Simulation summary

Calculations on the aqueous cleavage of the Hf-O bond of Hf(OSiH3)2(OH)-OSiH3 (a cluster model of a silicate of Hf) by HF with H3O⁺ (3 further explicit waters, etchant at 1 mol/L, its parts already together, a path on which the metal first binds the new group) with LC-ωPBE-D3(BJ)/SMD//B3LYP-D4 (remark: this method missed its lab check; the metal has fewer neighbors than in many solids, so may react far more easily than its film; the metal may hold too few waters; ωB97M-V's barriers on metals are below measured ones; forms with a further bridge, which can be much lower, were left out) yield a maximum Gibbs energy rise from the reactants or any on- or off-path minimum to a later transition state at 25 °C of 34.3 kJ mol⁻¹ and a log10(k_Eyring/s⁻¹) per bond at 25 °C with 1 mol/L pre-associated etchant of 6.8.

Calculations on Si-O bond breaking by HF(aq) in SiGe modeled as a Si(GeH₃)₃-OH cluster (3 further explicit waters, etchant at 1 mol/L, associative path) with r²SCAN-D4/SMD//B3LYP-D4 (remark: this method missed its lab check) yield a ΔG‡(25 °C, largest rise from reactants or any earlier minimum) of 54.8 kJ mol⁻¹ and a log₁₀(k_TST/s⁻¹) per bond (25 °C, [etchant] = 1 M) of 3.2.

Calculations on the breaking of the Si-O bond in a cluster model of SiO₂, Si(OH)₂F-OSi(OH)₃, on reaction with HF₂⁻ in the aqueous phase (1 further explicit water, etchant at 1 mol/L, associative path) with ωB97M-V/C-PCM//B3LYP-D4 (remark: this method missed its lab check; with so few waters the barrier may be far off) yield a ΔG‡(25 °C, largest rise from reactants or any earlier minimum) of 40.1 kJ mol⁻¹ and a log₁₀(k_TST/s⁻¹) per bond (25 °C, [etchant] = 1 M) of 5.8.

With ωB97M-V/C-PCM//B3LYP-D4, we obtain for the aqueous cleavage of the Si-O bond of Si(OH)3-OSi(OSiH3)3 (a cluster model of SiO2) by water (helped by H3PO4) (3 further explicit waters, etchant at 1 mol/L, associative path) (remark: this method missed its lab check) a ΔG‡(25 °C, largest rise from reactants or any earlier minimum) of 63.8 kJ mol⁻¹ and a log₁₀(k_TST/s⁻¹) per bond (25 °C, [etchant] = 1 M) of 1.6.

With ωB97M-V/C-PCM//B3LYP-D4, we obtain for oxidation of the Ge-H bond of GeH₂(SiH₃)-H (SiGe cluster model) by H₂O₂(aq) with HCl(aq) (3 further explicit waters, etchant at 1 mol/L, its parts already together, one-step oxidation) (remark: this method missed its lab check; B3LYP-D4 and ωB97M-V disagree, so the saddle may be misplaced; probably too high, as this functional overestimates saddles with a long O-O bond; ωB97M-V's barriers for Ge and SiGe are far above those from measured etch rates) a ΔG‡(25 °C, largest rise from reactants or any earlier minimum) of 132.7 kJ mol⁻¹ and a log10(k_Eyring/s⁻¹) per bond at 25 °C with 1 mol/L pre-associated etchant of -10.4.

With ωB97M-V/SMD//B3LYP-D4, we obtain for cleavage of the Sn-O bond of a Sn(CH₃)(OH)₂-OSn(OH)₂CH₃ model cluster (tin-oxo resist) by the anion HF₂⁻ in water (3 further explicit waters, etchant at 1 mol/L, an alternative to the lowest path found, a path on which the metal first binds the new group) (remark: this method missed its lab check; the metal has fewer neighbors than in many solids, so may react far more easily than its film; the metal may hold too few waters; ωB97M-V's barriers on metals are below measured ones; forms with a further bridge, which can be much lower, were left out) a ΔG‡(25 °C, largest rise from reactants or any earlier minimum) of 30.8 kJ mol⁻¹.

With PBE0-D3(BJ)/SMD//B3LYP-D4, we obtain for Cd-Se bond breaking by H₃PO₄(aq) in CdSe modeled as a Cd(OH)(H₂O)₂-SeH cluster (3 further explicit waters, etchant at 1 mol/L, an alternative to the lowest path found, a path on which the metal first binds the new group) (remark: this method missed its lab check; the metal has fewer neighbors than in many solids, so may react far more easily than its film; the metal may hold too few waters; ωB97M-V's barriers on metals are below measured ones) a ΔG‡(25 °C, largest rise from reactants or any earlier minimum) of 59.8 kJ mol⁻¹.

With PBE0-D3(BJ)/SMD//B3LYP-D4, we obtain for the oxidation of the Ge–Si bond in the SiGe cluster model Ge(SiH₃)F₂-SiH₃ by HO₂⁻ in water (3 further explicit waters, etchant at 1 mol/L, multistep oxidation) (remark: this method missed its lab check; rough, as its top isn't a saddle; ωB97M-V's barriers for Ge and SiGe are far above those from measured etch rates) a maximum Gibbs energy rise from the reactants or any on- or off-path minimum to a later transition state at 25 °C of 57.7 kJ mol⁻¹ and a log₁₀(k_TST/s⁻¹) per bond (25 °C, [etchant] = 1 M) of 2.7.

Calculations on the aqueous cleavage of the Si-O bond of Si-OH at a corner of the cage Si4O6, whose other corners bear H (a cluster model of SiO2) by water (helped by H3PO4) (3 further explicit waters, etchant at 1 mol/L, associative path) with LC-ωPBE-D3(BJ)/SMD//B3LYP-D4 (remark: this method missed its lab check; a structure keeps a stray imaginary mode) yield a ΔG‡(25 °C, largest rise from reactants or any earlier minimum) of 52.0 kJ mol⁻¹ and a log₁₀(k_TST/s⁻¹) per bond (25 °C, [etchant] = 1 M) of 3.7.

With r²SCAN-D4/SMD//B3LYP-D4, we obtain for aqueous Ta-O scission with F⁻ as the etching species (TaO(OH)₂-OTaO(OH)₂ cluster for Ta₂O₅) (3 further explicit waters, etchant at 1 mol/L, an alternative to the lowest path found, a path on which the metal first binds the new group) (remark: this method missed its lab check; the metal has fewer neighbors than in many solids, so may react far more easily than its film; the metal may hold too few waters; ωB97M-V's barriers on metals are below measured ones; forms with a further bridge, which can be much lower, were left out) a ΔG‡(25 °C, largest rise from reactants or any earlier minimum) of 62.7 kJ mol⁻¹.

Calculations on the aqueous cleavage of the Si-O bond of Si(CH2CH2CF3)(OH)2-OSiH3 (a cluster model of a low-k film or a silane's monolayer) by water (helped by H3PO4) (3 further explicit waters, etchant at 1 mol/L, an alternative to the lowest path found, associative path) with ωB97M-V/C-PCM//B3LYP-D4 (remark: this method missed its lab check) yield a ΔG‡(25 °C, largest rise from reactants or any earlier minimum) of 110.1 kJ mol⁻¹.

With LC-ωPBE-D3(BJ)/SMD//B3LYP-D4, we obtain for Si–F bond cleavage in Si(OH)₃-F by H2O in aqueous solution (6 further explicit waters, in pure water, an alternative to the lowest path found, associative path) (remark: this method missed its lab check) a ΔG‡(25 °C, largest rise from reactants or any earlier minimum) of 67.2 kJ mol⁻¹.